[r²SCAN + Landauer transport] cobalt at a coherent Σ3 (111)[1-10] twin boundary in face-centered cubic copper, substitutional (Cu replaced), solute loading 6.02 atoms per nm² (remark: this method missed its lab check on pure metals' clean boundaries; the solute hardly binds there; the solute's site lies off the boundary plane; the functionals differ widely on the added resistance; what a magnetic solute adds depends strongly on the functional; may not be converged): specific resistance added to the clean boundary's = 0.0695 fΩ m², specific resistance = 0.0947 fΩ m², mean electron reflection probability = 9.56 %, Landauer conductance per area = 1.010 ×10¹⁵ S/m²
[PBEsol + Landauer transport] O at the asymmetric 33.6° grain boundary (-2 -13 5)/(-3 -3 2) (Σ33) in bcc Mo, lowest-energy configuration found, 5.73 solute atoms/nm² (remark: the same calculation in r2SCAN missed its lab check on pure metals' clean boundaries; a lower structure may exist): specific resistance added to the clean boundary's = 0.278 fΩ m², specific resistance = 1.09 fΩ m², mean electron reflection probability (incident from the (-2 -13 5) grain) = 58.1 %, mean electron reflection probability (incident from the (-3 -3 2) grain) = 57.4 %, Landauer conductance per area = 0.5297 ×10¹⁵ S/m²
[PBEsol + Landauer transport] P substituting for Co at the Σ11 (113)[1-10] symmetric tilt grain boundary in fluorite CoSi2, solute coverage 1.07 atoms/nm² (remark: the same calculation in r2SCAN missed its lab check on pure metals' clean boundaries; may not be converged): specific resistance added to the clean boundary's = -0.010 fΩ m², specific resistance = 1.86 fΩ m², mean electron reflection probability = 60.2 %, Landauer conductance per area = 0.3230 ×10¹⁵ S/m²
[r²SCAN + Landauer transport] H in an interstitial site of the Σ3 (111)[1-10] symmetric tilt boundary of CsCl-type RuAl, solute coverage 1.62 atoms/nm² (remark: this method missed its lab check on pure metals' clean boundaries; may not be converged): specific resistance added to the clean boundary's = 0.060 fΩ m², specific resistance = 1.56 fΩ m², mean electron reflection probability = 68.4 %, Landauer conductance per area = 0.4387 ×10¹⁵ S/m²
[PBEsol + Landauer transport] Mn at the [0001]-tilt Σ7 (21-30) symmetric grain boundary in hcp Ru, substitutional (Ru replaced), solute loading 3.28 atoms per nm² (remark: the same calculation in r2SCAN missed its lab check on pure metals' clean boundaries; what a magnetic solute adds depends strongly on the functional; may not be converged): specific resistance added to the clean boundary's = 0.146 fΩ m², specific resistance = 0.725 fΩ m², mean electron reflection probability = 51.4 %, Landauer conductance per area = 0.7085 ×10¹⁵ S/m²
[r²SCAN + Landauer transport] Cu_Sc substitution at the Σ5 (210)[001] STGB in Cu3Au-type Al3Sc, solute coverage 2.68 atoms/nm² (remark: this method missed its lab check on pure metals' clean boundaries; may not be converged): specific resistance added to the clean boundary's = 0.7 fΩ m², specific resistance = 2.24 fΩ m², mean electron reflection probability = 56.3 %, Landauer conductance per area = 0.2518 ×10¹⁵ S/m²
[LAK + Landauer transport] S substituting for Ni at the (110) twin boundary in MnP-type NiSi, 1.47 solute atoms per nm² (remark: the same calculation in r2SCAN missed its lab check on pure metals' clean boundaries; may not be converged): specific resistance added to the clean boundary's = 0.45 fΩ m², specific resistance = 1.64 fΩ m², mean electron reflection probability = 49.5 %, Landauer conductance per area = 0.3022 ×10¹⁵ S/m²
[PBEsol + Landauer transport] C at the Σ5 [001] symmetric tilt grain boundary with (210) boundary plane in fcc Ir, interstitially segregated, 3.03 solute atoms per square nanometre (remark: the same calculation in r2SCAN missed its lab check on pure metals' clean boundaries; may not be converged): specific resistance added to the clean boundary's = 0.040 fΩ m², specific resistance = 0.488 fΩ m², mean electron reflection probability = 50.2 %, Landauer conductance per area = 1.028 ×10¹⁵ S/m²
[LAK + Landauer transport] chlorine incorporated on the silicon sublattice at the [1-10]-axis (112) symmetric tilt grain boundary of C11b-phase MoSi2, solute coverage 4.89 atoms/nm² (remark: the same calculation in r2SCAN missed its lab check on pure metals' clean boundaries; may not be converged; sensitive to the cell, as the crystal has few channels): specific resistance added to the clean boundary's = 6.2 fΩ m², specific resistance = 22.6 fΩ m², mean electron reflection probability = 72.4 %, Landauer conductance per area = 0.03211 ×10¹⁵ S/m²
[LAK + Landauer transport] C interstitial at the asymmetric Σ75 (3 -4 0)/(2 -11 10) grain boundary in fcc Rh (misorientation 52.2°), position 3 in the MLIP stability order of 141 sites (most stable = 1), coverage of 0.92 solute atoms per nm² (remark: the same calculation in r2SCAN missed its lab check on pure metals' clean boundaries): specific resistance added to the clean boundary's = 0.015 fΩ m², specific resistance = 0.418 fΩ m², mean electron reflection probability (incident from the (3 -4 0) grain) = 49.7 %, mean electron reflection probability (incident from the (2 -11 10) grain) = 49.2 %, Landauer conductance per area = 1.184 ×10¹⁵ S/m²
[r²SCAN + Landauer transport] Cu on the Ni site at the Σ3 (112)[1-10] symmetric tilt grain boundary of CsCl-type NiAl, solute coverage 4.98 atoms/nm² (remark: this method missed its lab check on pure metals' clean boundaries; may not be converged): specific resistance added to the clean boundary's = 0.032 fΩ m², specific resistance = 0.323 fΩ m², mean electron reflection probability = 25.3 %, Landauer conductance per area = 0.7822 ×10¹⁵ S/m²
[r²SCAN + Landauer transport] C54 TiSi2 (113) twin boundary with Ti substituting for Si, 1.4 solute atoms per nm², axes named a < b < c (remark: this method missed its lab check on pure metals' clean boundaries; may not be converged): specific resistance added to the clean boundary's = 0.090 fΩ m², specific resistance = 1.76 fΩ m², mean electron reflection probability = 51.4 %, Landauer conductance per area = 0.2921 ×10¹⁵ S/m²